Computed values

crystal  system  functional  remark  result
In-Ga-O in the amorphous phase (In:Ga at. ratio 1:2)  O atom (bonded to 2 In and 1 Ga; 3.85 Å from the defect) at an O vacancy holding two H (charge 0; as two H on metals; the missing O was bonded to 1 In and 2 Ga; nearest metals Ga at 2.0 Å, Ga at 2.2 Å, In at 2.3 Å, Ga at 2.8 Å and Ga at 3.5 Å)  r²SCAN  not checked against measurements; a learned potential made the glass; with the core hole its sign may differ  initial-state chemical shift of the O 1s binding energy from its mean in the defect-free film -0.46 eV; initial-state O 1s core-level shift (CLS) from the same atom's binding energy in the pristine structure 0.13 eV
polar orthorhombic (Pca21) Hf0.5Zr0.5O2 with Sc on 9.38% of the cation sites and P on 9.38% of the cation sites  stress-free, one quasi-random Hf13Zr13Sc3P3O64 cell  r²SCAN  not checked against measurements  unit-cell dimension a 5.312 Å; b-axis lattice constant 5.022 Å; lattice constant c 5.070 Å
gas-phase abstraction reaction of H atoms with Al(C2H5)3 to give Al(C2H4)(C2H5)2 and H2  -  r2SCAN-D4//ωB97X-D3(BJ)  -  H(products) − H(reactants) at 298 K -88.9 kJ/mol
Si–Si bond breaking in SiH3–SiH3 by the F⁻ ion in aqueous medium, a molecular cluster model of silicon  no extra explicit H2O, [etchant] = 1 M, associative mechanism  r2SCAN-D4/SMD//B3LYP-D4  this method missed its lab check; with so few waters the separated reactants lie too high, so the etchant seems too reactive  G(reactant complex) − G(separated reactants) at 25 °C 11.4 kJ/mol; G(TS1) − G(separated reactants) for Si–F formation at 25 °C 16.6 kJ/mol; ΔG(INT) vs. separated reactants (adduct, 25 °C) -32.5 kJ/mol; ΔG of the product complex vs. separated reactants (25 °C) 8.8 kJ/mol
WSe2  primary Se recoil, 2H phase, one run with a 51.4 eV PKA bonded to 3 W atoms, 150-atom cell at 0 K, r2SCAN+rVV10 lattice constants, PKA launched ~3° off [10-10] and 65° from the vector to a bonded neighbour, aimed 1.5 Å wide of the W atom 3.9 Å in front  r2SCAN molecular dynamics  -  ΔE_pot at 695.35 fs (relative to the pristine crystal) 27.91 eV; ΔE_pot at 1040.34 fs (relative to the pristine crystal) 19.86 eV
hydroxylated m-HfO2(-111) (2.3 terminal OH nm⁻², 2.3 bridging OH nm⁻²)  reaction O-Ta(NMe2)4* + H2O → O-Ta(NMe2)3(OH)* + HNMe2 (co-reactant's ligand exchange; following O-H* + Ta(NMe2)5 → O-Ta(NMe2)4* + HNMe2; the grafted Ta is bonded to one O and one OH of the surface), lateral cell area of 1.31 nm²  transition-state theory on rev-vdW-DF2//r2SCAN+rVV10  r2SCAN+rVV10 missed its lab check on barriers; a barrierless path may exist; the barrier may be largely the molecule's release from another site  log10 k_ads→TS (k in s⁻¹) at 400 °C 4.3
bare Pt(111)  C atom (in C2H5; bonded to 2 H and C, and to Pt of the surface; one of 2 alike) of reacted GaEt3 (split into C2H5Ga (on Pt) and 2 × C2H5 (on Pt)), coverage 0.94 per nm²  r2SCAN+rVV10  other products may be lower  d(C–H) 1.09 Å; r(C-C) 1.51 Å; length of the C-Pt bond to the substrate 2.07 Å; height along the surface normal, measured from the adsorbate-free slab's topmost heavy atom 2.3 Å
densified vitreous SiO2  reaction Si-O + HCl → Si-Cl + H-O of one molecule with one Si-O bond, mean of representative bonds, n = 3  PBE0-D3(BJ) on r2SCAN+rVV10 geometries  barely checked against measurements; the glass is a bond-switching model; probably about 0.2 eV too low, to judge by coupled cluster on molecules; at some sites the attacked bond doesn't fully break  ΔE‡ (relative to the separated gas molecule and glass) 2.40 eV; E_act with respect to the molecule's most favorable state next to the bond 1.20 eV